delta-H₃AlO₃ ((001) plane strained biaxially by +2%) was studied in LDA, where its calculated smallest direct gap equals 5.382 eV. W₂Nb₂SSe₇ (P3m1) was studied in HSE06, where its calculated energy gap equals 0.00 eV. Within r²SCAN, TaAuN₂ (R3̄m) is found to have a D_calc of 12.57 g/cm³, an avg. NN distance r_NN of 2.074 Å, an a of 3.151 Å, a lattice parameter c of 18.70 Å and a mean bond length between the Au site and its 2 nearest neighbours of 2.065 Å. Within SevenNet-0 (machine-learned potential), PbNiCu₂S₄ (I4̄) (under uniaxial strain of -1.6% in the [001] direction) is found to have a strain energy of 0.252 meV/atom and a uniaxial stress (tension positive) of -0.249 GPa.